We ran RPBE + transition-state theory with a kT/h prefactor on a •N≡Ga3 center near the Si$_3$N$_4$ interface with polar GaN surfaces (1.0 Å into the GaN from interface 2, the N face, (000-1), of GaN against Si3N4, total charge 0, reaction: among the atoms of N• + H2, a step that breaks N-Si and forms N-H and Si-N) (remark: one path at one site in one model; a more direct path may be much lower; not checked against measurements) and found that its log10 of the ZPE-corrected forward rate constant in s⁻¹ at 125 °C is 0.7 and its log10 of the ZPE-corrected forward rate constant in s⁻¹ at 400 °C is 5.9. When the reaction SiH4(g) + NH2* → NH(SiH3)* + H2(g) (exchange with a surface group; the two bonds swap partners) at a surface Ga atom on otherwise hydrogen-covered GaN(0001) surface (H adatoms at 0.75 per surface atom, one of them on an adjacent Ga, 1.05 nm² cell) is calculated with rev-vdW-DF2//r2SCAN+rVV10 (remark: not checked against measurements; a higher saddle may lie on the way; the saddle covers only a later part of the step; the surface rearranged as it relaxed), the barrier height with respect to the start of the path is 1.15 eV, the E$_{TS}$ − E(separated reactants) is -0.32 eV and the barrier for the back reaction of the adsorbed products is 0.34 eV. We ran PBE0-D3(BJ)//ωB97X-D3(BJ) on the gas-phase ion-pair formation e⁻ + AsH(SiH3) → As(SiH3)⁺ (rearranged) + H⁻ + e⁻ (remark: not checked against measurements) and found that its thermochemical onset at 0 K is 10.55 eV. We ran HSE06+rVV10 on r2SCAN+rVV10 geometries on single Li atom on unsupported 1H-phase MoSe$_{2}$ monolayer with a pore left by removing one Mo and its full shell of six Se (remark: not checked against measurements; the top is a crossing of two electronic states; the empty opening is metastable; assumes that the spin changes freely; leaving the opening costs more; this method shows no barrier at that structure) and found that its through-sheet diffusion barrier from where the atom lands is -0.14 eV. We ran DD-PBE0 on r2SCAN+rVV10 geometries on the rutile modification of TiO$_{2}$ ((100) film at +2% biaxial strain, space group Pnn2) (remark: not checked against measurements) and found that its theoretical E$_{g}$ is 3.03 eV. We ran HSE06 on r2SCAN geometries on an O atom (neighbours Ga at 1.97 Å (which has 5 O), Zn at 2.06 Å (5 O), In at 2.11 Å (5 O), In at 2.24 Å (6 O); 2.59 Å from the defect) at an O vacancy (charge 0; the missing O was bonded to 3 In and 1 Zn; nearest metals In at 1.5 Å, Zn at 1.8 Å, In at 2.3 Å, In at 2.9 Å and Zn at 3.3 Å) in In-Ga-Zn oxide (amorphous, 5:1:6 metal atomic ratio) (remark: such values missed their lab check; a learned potential made the glass) and found that its ¹⁷O quadrupolar coupling constant C_Q is -2.44 MHz and its η$_{Q}$ is 0.84. When CH$_{3}$C(CH)CH$_{2}$(ads) → CH$_{3}$C(CH)CH(ads) + H(ads) on Si-terminated Mo$_{3}$Si(110) is calculated with RPBE//rev-vdW-DF2 (remark: not checked against measurements), the reaction energy relative to isolated adsorbed species, without coadsorbate interactions is 0.01 eV. We ran DFT-HSE06 on a F$_{Sb}$ center in GaSb-I (Δμ$_{i}$ = 0 for all elements, relative to the elemental phases) (remark: an unsure finite-size correction; not checked against measurements) and found that its defect formation enthalpy with the Fermi energy at midgap is -0.80 eV, its lowest-formation-energy charge state at midgap is 0.00 e, its E$_{form}$ at the VBM (q = +2) is -0.93 eV, its E$_{form}$ at the VBM (q = 0) is -0.80 eV and its E$_{form}$ at the VBM (q = -2) is 0.10 eV. We ran ωB97X-D3(BJ) on gaseous IrF3⁻ (quartet, anion of: iridium trifluoride) (remark: a ground state's spin is unsure) and found that its net atomic charge of iridium in the Hirshfeld scheme is 0.08 e, its least positive Hirshfeld partial charge among the fluorine atoms is -0.44 e, its maximum Hirshfeld atomic charge q$_{max}$(F) is -0.32 e, its spin population (Hirshfeld) of the iridium atom is 2.45, its lowest Hirshfeld spin population on a single F atom is 0.17 and its max. Hirshfeld spin on any one F atom is 0.21. When the etch step *RuF5 + *F → RuF6(g) (the Ru is an adatom, and takes F from the terrace) on Ru(0001) with 4.0 F per nm² on its terrace (1.01 nm² cell) is calculated with RPBE//r2SCAN+rVV10 (remark: not checked against measurements; the open-shell product is less sure), the net reaction energy after product desorption is 3.71 eV and the E$_{des}$ of the product from its lowest-energy adsorbed state found is 3.11 eV. When an In$_{Hf}$ center in baddeleyite-type HfO$_{2}$ (charge state -1) is calculated with DFT-r2SCAN, the nearest-neighbor In–O distance is 2.10 Å, the k$_{stretch}$(In–O) for the nearest O is 7.4 eV/Å², the 2nd shortest In-O interatomic distance around In is 2.11 Å, the k$_{stretch}$(In–O) for the 2nd closest O atom to In is 6.5 eV/Å², the In–O distance (3rd nearest O atom) is 2.17 Å and the In–O stretching force constant for the 3rd nearest O atom is 4.3 eV/Å². When the Si primary knock-on atom (PKA) in Si in #227 (individual trajectory, 144-atom cell, T = 0 K, struck atom bound to 4 Si atoms and given 11.9 eV of kinetic energy, directed about 3° from [311] and 32° from the direction of a bonding partner, Si atom 2.0 Å forward along the recoil axis at a lateral offset of 1.2 Å) is calculated with PBEsol on r2SCAN geometries (remark: not checked against measurements), the excess potential energy ΔE$_{pot}$ over the pristine lattice at the trajectory's highest-energy snapshot is 8.86 eV. We ran LAK on r2SCAN geometries on an O atom (bonded to 1 In and 2 Ga at 1.83 to 2.18 Å) in In-Ga-Zn oxide (amorphous, 1:2:1 metal atomic ratio) (pristine, quenched model 3) (remark: such values missed their lab check; a learned potential made the glass) and found that its ¹⁷O quadrupolar coupling constant C_Q is 4.85 MHz. When an O atom (bonded to 4 In; 3.09 Å from the defect) at interstitial H (charge +1; as a hydroxyl; nearest metals In at 2.4 Å, In at 2.7 Å, Zn at 2.8 Å, Ga at 2.8 Å and In at 2.9 Å) in a-InGaZnO$_{4}$ is calculated with LAK on r2SCAN geometries (remark: such values missed their lab check; a learned potential made the glass), the ¹⁷O quadrupolar coupling constant C_Q is 2.27 MHz. When the reaction Si-O + H2 → Si-H + H-O of one molecule with one Si-O bond in BPSG with an atomic ratio B:P:Si = 3:2:14 (modeled as Si$_{28}$B$_{6}$P$_{4}$O$_{75}$) (a single typical 1.61 Å bond between the attacked Si (bound to 4 O) and the leaving O (bound to 2 Si, bond angle 137°)) is calculated with transition-state theory on r2SCAN+rVV10 (remark: not checked against measurements; the glass is a bond-switching model; no tunnelling or back reaction), the log10 prefactor (s⁻¹, incl. ZPE term, 25 °C) is 11.6, the intrinsic rate constant at 400 °C with the molecule in place at the bond (log10 of the value in s⁻¹) is -8.6, the log10 of the rate in s⁻¹, normalized per bond, at the equilibrium gas loading for 1 bar and 400 °C is -14.2, the log10 prefactor (s⁻¹, incl. ZPE term, 400 °C) is 11.6, the intrinsic rate constant at 900 °C with the molecule in place at the bond (log10 of the value in s⁻¹) is -0.1 and the log10 of the rate in s⁻¹, normalized per bond, at the equilibrium gas loading for 1 bar and 900 °C is -5.3. When the etch step (*N)2ZrF2 + H2O(g) → (*N)ZrF2(OH) + *NH (H2O breaking the Zr-N back bond; once the site has reacted with 1 HF; Zr in place of the reacting Si atom; the site also has a dative bond to *NH; the site also has a dative bond to *NH2) on β-Si$_{3}$N$_{4}$(0001) surface with 6.0 NH$_{2}$ groups and 6.0 NH groups per nm² (lateral cell size: 1.50 nm²) is calculated with RPBE//r2SCAN+rVV10 (remark: not checked against measurements), the initial-state adsorption energy E$_{ad}$ (negative for binding) is -0.22 eV and the reaction energy from separated reactants to product is -0.48 eV.